Simulation summary

monoclinic Sr3CaSiGeO8 [#5] / HISS / polycrystalline shear wave velocity 2.934 km/s / Debye temperature derived from elastic moduli 397.9 K
orthorhombic K2InGaH4 [#38] / MACE-MPA-0 (machine-learned potential) / polycrystalline shear wave velocity 1.905 km/s / Debye temperature derived from elastic moduli 229.9 K
Mg3HfTi2Ir3Al3 [Imm2] / PBEsol / polycrystalline shear wave velocity 2.844 km/s / Debye temperature derived from elastic moduli 380.9 K
BaCaSeS [P1] / SevenNet-l3i5 (machine-learned potential) / polycrystalline shear wave velocity 2.344 km/s / Debye temperature derived from elastic moduli 250.5 K
monoclinic HgZn2SSe2 [#8] / PBEsol / polycrystalline shear wave velocity 1.972 km/s / Debye temperature derived from elastic moduli 231.1 K
monoclinic SrCa2In2As4 [#12] / PET-OMat-S (machine-learned potential) / polycrystalline shear wave velocity 2.195 km/s / Debye temperature derived from elastic moduli 233.9 K
SrMgS4 [I222] / PBEsol / polycrystalline shear wave velocity 2.901 km/s / Debye temperature derived from elastic moduli 347.7 K
orthorhombic Y2IrSi [#38] / HISS / polycrystalline shear wave velocity 2.269 km/s / Debye temperature derived from elastic moduli 270.5 K
monoclinic Cd2Sn2As2PSb [#5] / PET-OMAD-S (machine-learned potential) / polycrystalline shear wave velocity 2.085 km/s / Debye temperature derived from elastic moduli 226.7 K
orthorhombic LiTiNO [#59] / PBEsol / polycrystalline shear wave velocity 5.303 km/s / Debye temperature derived from elastic moduli 840.1 K
CaMgSn2O6 [R3] / PBEsol / polycrystalline shear wave velocity 3.479 km/s / Debye temperature derived from elastic moduli 501.3 K
rhombohedral Sr3CaMg6Ga2 [#160] / PET-OMat-S (machine-learned potential) / polycrystalline shear wave velocity 2.124 km/s / Debye temperature derived from elastic moduli 231.0 K
monoclinic La3Pt6Cu2Au [#12] / PBEsol / polycrystalline shear wave velocity 1.508 km/s / Debye temperature derived from elastic moduli 193.0 K
monoclinic Mg3Zn3S2TeSe3 [#8] / PBEsol / polycrystalline shear wave velocity 2.253 km/s / Debye temperature derived from elastic moduli 261.1 K
Cd2Ge2As3P [C2] / PBEsol / polycrystalline shear wave velocity 2.387 km/s / Debye temperature derived from elastic moduli 274.1 K
tetragonal Ti2Nb4Ni5Ru [#107] / PBEsol / polycrystalline shear wave velocity 2.610 km/s / Debye temperature derived from elastic moduli 365.3 K
orthorhombic CsZnCuSe2 [#67] / PBEsol / polycrystalline shear wave velocity 1.462 km/s / Debye temperature derived from elastic moduli 163.1 K
tetragonal LaAgMgIn4 [#123] / PBEsol / polycrystalline shear wave velocity 2.130 km/s / Debye temperature derived from elastic moduli 242.7 K
Be3Cd2STe4 [Cm] / MACE-MPA-0 (machine-learned potential) / polycrystalline shear wave velocity 2.070 km/s / Debye temperature derived from elastic moduli 233.4 K
monoclinic Cs2SrSn2Se2S2 [#12] / optB88-vdW / polycrystalline shear wave velocity 1.503 km/s / Debye temperature derived from elastic moduli 153.1 K
monoclinic Cd2Nb2S7 [#12] / PBEsol / polycrystalline shear wave velocity 1.516 km/s / Debye temperature derived from elastic moduli 171.9 K
KRb2TlCl6 [R-3] / HSE06 / polycrystalline shear wave velocity 1.190 km/s / Debye temperature derived from elastic moduli 123.6 K
cubic Ru2CuAl [#225] / PBEsol / polycrystalline shear wave velocity 3.273 km/s / Debye temperature derived from elastic moduli 465.2 K
Cd2BN2Cl [C2/c] / PBEsol / polycrystalline shear wave velocity 1.811 km/s / Debye temperature derived from elastic moduli 235.5 K
triclinic Zr4AsP3Te2Se2 [#1] / PBEsol / polycrystalline shear wave velocity 3.365 km/s / Debye temperature derived from elastic moduli 407.6 K
LuGaB2O6 [R-3] / PET-OMAD-S (machine-learned potential) / polycrystalline shear wave velocity 3.381 km/s / Debye temperature derived from elastic moduli 521.5 K
monoclinic Sr2MgAlIn2 [#8] / MACE-MPA-0 (machine-learned potential) / polycrystalline shear wave velocity 2.148 km/s / Debye temperature derived from elastic moduli 230.8 K
orthorhombic Ag8CuNi [#65] / MACE-MPA-0 (machine-learned potential) / polycrystalline shear wave velocity 1.727 km/s / Debye temperature derived from elastic moduli 226.2 K
Ir4Bi3SbP4 [P1] / PET-OMat-S (machine-learned potential) / polycrystalline shear wave velocity 2.576 km/s / Debye temperature derived from elastic moduli 314.3 K
tetragonal CaVNiAs2 [#119] / r2SCAN / polycrystalline shear wave velocity 2.118 km/s / Debye temperature derived from elastic moduli 268.4 K
ScIn2Ga2N5 [Imm2] / PBEsol / polycrystalline shear wave velocity 3.193 km/s / Debye temperature derived from elastic moduli 447.6 K
monoclinic Zn3SeTeS [#9] / Stillinger-Weber (force field) / polycrystalline shear wave velocity 2.598 km/s / Debye temperature derived from elastic moduli 301.1 K